DFT results

When ZnTiP2O8 in C2/m is calculated with r2SCAN meta-GGA, the formation energy is -2.6 eV per atom.
We ran AM05 on Au2SnP2 in P-3m1 (remark: doubtful: it includes the strain energy of another functional's geometry) and found that its formation energy is 0.1 eV per atom.